LAK on r2SCAN geometries predicts that an O atom (neighbours Zn at 1.86 Å (which has 3 O), In at 2.04 Å (5 O), In at 2.10 Å (5 O); 3.3 Å from the defect) at an O vacancy (charge +2; the missing O was bonded to 2 In and 1 Ga; nearest metals In at 2.3 Å, Ga at 2.9 Å, In at 3.0 Å, Ga at 3.7 Å and Ga at 3.8 Å) in InGaZnO4 in the amorphous state (remark: such values missed their lab check; a learned potential made the glass) has a quadrupole coupling C_Q of ¹⁷O of 4.23 MHz and a field-gradient asymmetry η of 0.05.